Simulation summary

crystal & functional & remark & ballistic conductance per area (across the (111) plane) [×10¹⁵ S/m²] & ballistic conductance per area (mean over all planes) [×10¹⁵ S/m²] \\
\hline
monoclinic CoGe & TASK & not checked against measurements & 0.800 & 0.627 \\